With r²SCAN, we obtain for lead-site iron (FePb) in ordered PbZr0.5Ti0.5O3 (R3m) (Wyckoff 3a site, 9-fold coordinated by O, mean neighbour distance 2.77 Å) a distance from the Fe atom to its nearest neighbour, O (charge +3) of 1.81 Å, a displacement of the Fe atom from the lattice site (charge +3) of 1.69 Å, a distance from the Fe atom to its nearest neighbour, O (charge +2) of 1.81 Å, a displacement of the Fe atom from the lattice site (charge +2) of 1.61 Å, a distance from the Fe atom to its nearest neighbour, O (charge +1) of 1.84 Å and a displacement of the Fe atom from the lattice site (charge +1) of 1.43 Å.